We ran r2SCAN+rVV10 on the ligand transfer F* + NbCl5 → Cl* + NbFCl4, which hands Cl to a top Ga atom (originally bonded to 5 F) on GaF₃(011̄2) at its fivefold site (cell area 2.01 nm²) (remark: this method missed its lab check on barriers; a lower path may exist; no saddle was found; the ligand ends on another atom) and found that its reaction barrier with respect to the adsorbed reactant is 1.35 eV. When the reaction GeH2* → GeH* + H* (decomposition of an adsorbed fragment; the group's H moves to a surface Si atom that is two bonds from its site) bridging the two atoms of one dimer (Si and Si) on otherwise bare Si₀.₅Ge₀.₅(001)-2×1 surface, biaxially strained by −2.0% to match the in-plane lattice of Si (surface supercell of 2.36 nm²) is calculated with r2SCAN+rVV10 (remark: this method missed its lab check on barriers; one random arrangement of the alloy; the path was followed in a higher electronic state), the activation energy Ea is 0.74 eV. We ran HSE06-D3(BJ)//r2SCAN+rVV10 with a ωB97M-V cluster correction on the reaction SiH3Cl(g) → SiH2Cl* + H* (dissociative adsorption) at the two atoms of one dimer (bare Ge and bare Ge) on otherwise Cl-terminated Ge(001)-(2×1) (surface supercell of 2.56 nm²) (remark: r2SCAN+rVV10 missed its lab check on barriers) and found that its activation energy with respect to the adsorbed reactant is 0.75 eV, its apparent barrier referenced to separated reactants is 0.12 eV and its reverse activation energy is 1.96 eV. We ran rev-vdW-DF2//r2SCAN+rVV10 on the reaction O-WF4(OH)* + H2O → O-WF3(OH)2* + HF (co-reactant's ligand exchange; following O-H* + WF6 → O-WF5* + HF and then O-WF5* + H2O → O-WF4(OH)* + HF; the grafted W is bonded to one O of the surface) on SiO₂(101) (α-cristobalite, 4.9 single silanols/nm²) (simulation cell of area 1.63 nm²) (remark: r2SCAN+rVV10 missed its lab check on barriers) and found that its ΔE‡ relative to the adsorbed reactants is 1.23 eV, its E(TS) − E(separated reactants) is 0.41 eV and its ΔE‡_rev (adsorbed products → TS) is 0.66 eV. We ran rev-vdW-DF2//r2SCAN+rVV10 on the reaction (O)2AlMe* + H2O → (O)2Al(OH)* + CH4 (co-reactant's ligand exchange; following O-H* + AlMe3 → O-AlMe2* + CH4 and then O-H* + O-AlMe2* → (O)2AlMe* + CH4; the grafted Al is bonded to two O and one OH of the surface) on α-Al₂O₃(0001), hydroxylated, 15.3 bridging OH groups/nm² (surface supercell of 1.37 nm²) (remark: r2SCAN+rVV10 missed its lab check on barriers) and found that its activation energy with respect to the adsorbed reactant is 1.14 eV, its apparent barrier referenced to separated reactants is 0.50 eV and its ΔE‡_rev (adsorbed products) is 2.13 eV. We ran HSE06-D3(BJ)//r2SCAN+rVV10 with a CCSD(T) cluster correction on the etch step (*N)2(*NH)Si(OH) + H2O(g) + NH3(g) → (*N)(*NH)Si(OH)2 + *NH + NH3(g) (H2O breaking the Si-N back bond (to *N), with NH3 as the proton's relay) on β-Si₃N₄(0001) with a mixed termination of 6.0 NH₂ nm⁻² and 6.0 NH nm⁻² (in-plane cell area of 1.50 nm²) (remark: r2SCAN+rVV10 missed its lab check on barriers) and found that its reaction barrier measured from the adsorbed initial state is 2.47 eV, its ΔE‡ measured from the separated reactants is 1.62 eV, its ΔE‡_rev (adsorbed products → TS) is 0.91 eV and its max(E_later − E_earlier) over all pairs of states on the reaction pathway, desorption included is 2.47 eV. When the reaction Si-H* + Ti(NMe2)4 → Si-NMe2* + TiH(NMe2)3 (ligand's swap with surface hydrogen) on H-saturated Si(100)-2×1 (two H per dimer, one on each Si) (simulation cell of area 1.18 nm²) is calculated with HSE06-D3(BJ)//r2SCAN+rVV10 with a ωB97M-V cluster correction (remark: not checked against measurements), the ΔE‡ relative to the adsorbed reactants is 0.97 eV, the E(TS) − E(separated reactants) is 0.24 eV, the ΔE‡_rev (adsorbed products → TS) is 0.64 eV and the overall barrier Eb (biggest climb from any state to a downstream state, up to and including desorption) is 1.05 eV. We ran HSE06-D3(BJ)//r2SCAN+rVV10 on the reaction SbH3(g) → SbH2* + H* (dissociative adsorption; SbH2 goes to the Ge atom and H to the Sn atom) at the two atoms of one dimer (bare Ge and bare Sn) on 2×1-reconstructed clean Ge(001) (surface supercell of 2.56 nm²) (remark: r2SCAN+rVV10 missed its lab check on barriers; a barrierless path may exist; a lower path may exist) and found that its activation energy with respect to the adsorbed reactant is 0.88 eV, its apparent barrier referenced to separated reactants is -0.18 eV and its reverse activation energy is 1.57 eV. We ran RPBE//r2SCAN+rVV10 on the reaction AsH2C(CH3)3(g) → AsHC(CH3)3* + H* (dissociative adsorption) at the two atoms of one dimer (bare As and bare As) on β phase of the clean GaAs(001)-c(4×4) surface (site: central dimer of a block, cell area: 1.28 nm²) (remark: r2SCAN+rVV10 missed its lab check on barriers) and found that its activation energy with respect to the adsorbed reactant is 1.74 eV, its apparent barrier referenced to separated reactants is 1.99 eV and its energetic span δE, max(Ej − Ei) with state j after state i is 1.99 eV. When the ligand transfer Cl* + HI → I* + HCl, which hands I to a top Hf atom (originally bonded to 4 O and 3 Cl) on Cl-covered monoclinic HfO₂(1̄11), 9.2 Cl atoms/nm² (cell area 1.31 nm²) is calculated with rev-vdW-DF2//r2SCAN+rVV10 (remark: r2SCAN+rVV10 missed its lab check on barriers; a lower path may exist; includes the strain of a crowded layer; the saddle may be that of another motion), the reaction barrier with respect to the adsorbed reactant is 1.48 eV and the energy of the TS referenced to the separated reactants is 1.24 eV. We ran r2SCAN+rVV10 on the reaction Si-N + HBr → Si-Br + H-N of one molecule with one Si-N bond in silicon-rich amorphous SiN:H containing 13 at.% hydrogen (modeled as Si₅₂N₅₆H₁₆) (at the bond giving the lowest saddle point located) (remark: barely checked against measurements; the glass is a bond-switching model; probably about 0.2 eV too low, to judge by coupled cluster on molecules; the molecule may have easier ways to react; the attacked bond doesn't fully break) and found that its barrier to reaction from the molecule's energetically most favourable state beside the bond is 0.06 eV. When the etch step CH2F2(g) → CH2F (on 1 La and 1 O) + F (on 3 La), with the surface's La-O formed (CH2F2 breaking its C-F bond) on bare hexagonal La2O3(0001) (1.20 nm² cell) is calculated with rev-vdW-DF2//r2SCAN+rVV10 (remark: not checked against measurements; a lower path may exist), the reaction barrier measured from the adsorbed initial state is 1.90 eV, the ΔE‡ measured from the separated reactants is 1.56 eV, the reverse activation energy is 3.29 eV and the overall barrier height (largest energy of any state relative to any preceding state) is 1.90 eV.